Calculated properties

- gaseous Pt(PF3)2, name: bis(trifluorophosphine)platinum: r2SCAN-D4//ωB97X-D3(BJ) (remark: not checked against measurements) vertical IP 9.25 eV, IE_ad 8.71 eV, vertical electron affinity 0.81 eV, adiabatic electron affinity 1.24 eV, E(neutral) − E(anion) at the anion's equilibrium geometry 1.54 eV
- Al(C$_{2}$H$_{5}$)$_{2}$(CH$_{3}$O) on the Al-terminated (110) surface of Al$_{3}$Ta: detailed balance with unit sticking on r2SCAN+rVV10//rev-vdW-DF2 (remark: the same calculation in rev-vdW-DF2 missed its lab check on binding energies; some starts fell apart, so it may be short-lived) log10(k$_{d}$/s⁻¹) for desorption at 200 °C -5.6, log10(k$_{d}$/s⁻¹) for desorption at 300 °C -1.3, log10(k$_{d}$/s⁻¹) for desorption at 400 °C 1.6
- In-Ga-O in the amorphous phase (In:Ga at. ratio 2:1), In atom (bonded to 5 O; 3.39 Å from the defect) at an O vacancy (charge 0; the missing O was bonded to 2 In and 1 Ga; nearest metals In at 1.7 Å, In at 1.7 Å, Ga at 2.6 Å, Ga at 3.1 Å and Ga at 3.3 Å): r2SCAN meta-GGA (remark: such values missed their lab check, which had only other elements; a learned potential made the glass; it may ionize in a larger cell) ¹¹⁵In C_Q 303 MHz, η$_{Q}$ 0.15
- gas-phase dissociative ionization e⁻ + Bi(vinyl) → Bi + C2H3⁺ + 2 e⁻: B2GP-PLYP-D3(BJ)//ωB97X-D3(BJ) (remark: not checked against measurements) thermodynamic threshold energy at 0 K 10.74 eV
- I⁻ + GaH$_{2}$ dissociation channel of isolated GaH$_{2}$I⁻: ωB97M-V//ωB97X-D3(BJ) (remark: not checked against measurements) energy change on dissociation at 0 K 1.21 eV
- clean Si(001)-2×1, with one Sb atom in the nearest like top site that isn't bonded to the site, reaction GeH4(g) → GeH3* + H* (dissociative adsorption) at the two atoms of one dimer (bare Si and bare Si), 2.36 nm² cell: transition-state theory on r2SCAN+rVV10 (remark: this method missed its lab check on barriers) common logarithm of the barrier-crossing frequency per free site, in s⁻¹, from the gas at 1 Torr and 400 °C 3.0, common logarithm of the barrier-crossing frequency per free site, in s⁻¹, from the gas at 1 Torr and 600 °C 3.0, common logarithm of the barrier-crossing frequency per free site, in s⁻¹, from the gas at 1 Torr and 800 °C 3.1, common logarithm of the barrier-crossing frequency per free site, in s⁻¹, from the gas at 1 Torr and 1000 °C 3.1, log10 of the rate constant in s⁻¹ from the adsorbed state at 400 °C 9.8, log10 of the rate constant in s⁻¹ from the adsorbed state at 600 °C 10.3
- ZnMe2 adsorbed on bare Co(0001), coverage 1.19 per nm², reacted: split into ZnCH3 (on Co) and CH3 (on Co), 1 Zn-C bond opened: r2SCAN+rVV10 (remark: this method missed its lab check; other products may be lower) reactive adsorption energy from the gas (negative if exothermic) -2.14 eV
- aqueous cleavage of the In-O bond of In(OH)2(H2O)-OSi(OH)3 (a cluster model of a silicate of In) by water, microsolvated by 3 additional waters, hydrolysis in pure water: r2SCAN-D4/SMD//B3LYP-D4 (remark: this method missed its lab check; includes the metal's uptake of water; the metal may hold too few waters; forms with a further bridge, which can be much lower, were left out) G$_{rel}$ of the reactant complex (RC) at 25 °C, with the infinitely separated reactants set to zero -36.3 kJ/mol, relative Gibbs free energy of the In–O cleavage TS at 25 °C (separated reactants = 0) -11.0 kJ/mol, Gibbs free energy of the product complex relative to the separated reactants at 25 °C -26.7 kJ/mol